{"compound": "HfRhPdAg", "space_group": "Pmmm", "method": "PET-MAD-S 1.6 (machine-learned potential)", "bulk modulus [GPa]": 164}
{"compound": "In₄P₃Sb", "space_group": "Amm2", "system": "(100) biaxial strain, ε = -0.75%", "method": "HSE06", "theoretical band gap [eV]": 0.2}
{"compound": "Cu₂PS₄", "space_group": "I4̄2m", "method": "PBEsol", "elastic constant C33 [GPa]": 75.47, "elastic constant C44 [GPa]": 29.49, "Poisson's ratio (Hill average)": 0.343, "longitudinal speed of sound in a polycrystal [km/s]": 4.341, "transverse speed of sound in a polycrystal [km/s]": 2.121, "elastic Debye temperature [K]": 267.7}
{"compound": "CuAl intermetallic", "space_group": "Pm3̄m", "system": "(001) biaxial strain, ε = +2.4%", "method": "BEEF-vdW", "density of states within about 0.2 eV of the Fermi level [states/eV per atom]": 0.306, "mean Fermi velocity [10⁵ m/s]": 9.588, "mean in-plane stress, positive in tension [GPa]": -2.016}
{"compound": "zirconium aluminum nitride (Zr₂AlN)", "space_group": "R3̄m", "method": "LDA", "energy of formation [eV/atom]": -1.3}
{"compound": "manganese(II) metasilicate", "space_group": "R3̄", "system": "(0001) biaxial strain, ε = +1.6%", "method": "r2SCAN", "largest spin moment on one atom [μB]": 4.284, "energy relative to the unstrained cell [meV/atom]": 7.129, "mean in-plane stress, positive in tension [GPa]": 7.432}
{"compound": "LaNiSiN", "space_group": "P4/nmm", "method": "PET-OMAD-S (machine-learned potential)", "remark": "without LO-TO splitting", "top optical phonon [cm-1]": 785}
{"compound": "IrRh7", "space_group": "Fm-3m", "method": "PET-OMat-S (machine-learned potential)", "lowest optical phonon at the zone centre (negative if imaginary) [cm⁻¹]": 113.7}
{"compound": "SnGe5Si2", "space_group": "R3m", "method": "GFN1-xTB (tight binding)", "density of states within about 0.2 eV of the Fermi level [states/eV per atom]": 0.052}
{"compound": "cobalt indium silicide (CoInSi)", "space_group": "P2₁/m", "method": "r2SCAN", "lowest optical phonon at the zone centre (negative if imaginary) [cm⁻¹]": 109.9}
{"compound": "DyRh2PtB", "space_group": "P4/mmm", "method": "r2SCAN", "density of states within about 0.2 eV of the Fermi level [states/eV per atom]": 0.502, "spin polarisation near the Fermi level [%]": -83.91, "largest spin moment on one atom [μB]": 4.810}
{"compound": "NbRh₂Al₃ intermetallic", "space_group": "P4/mmm", "method": "SCAN", "theoretical band gap [eV]": 0.0}
{"compound": "AlCo6P4", "space_group": "P-6m2", "method": "r2SCAN", "energy of formation [eV/atom]": -0.5}
{"compound": "CsSiS₃", "space_group": "P1̄", "method": "HSE06", "theoretical band gap [eV]": 3.3}
{"compound": "copper magnesium oxide (Cu₂MgO₄)", "space_group": "I4₁/amd", "method": "r2SCAN", "lowest optical phonon at the zone centre (negative if imaginary) [cm⁻¹]": 80.42, "mean lattice thermal conductivity at 300 K [W/(m K)]": 26.41, "lattice thermal conductivity across the c axis at 300 K [W/(m K)]": 37.01, "lattice thermal conductivity along the c axis at 300 K [W/(m K)]": 5.205, "mean lattice thermal conductivity at 300 K with a single isotope of each element [W/(m K)]": 26.88}
{"compound": "HgCd₃S₂Te₂", "space_group": "P3m1", "method": "LDA", "volume [Å³/atom]": 29}